First-principles data

additional H atom in a-W₃₆Si₁₄N₅₀, mean across simulation cells, at the energetically most favorable site by DFT-r2SCAN (remark: a learned potential made the glass) → shortest H–host distance 1.31 Å, hydrogen coordination number 1.3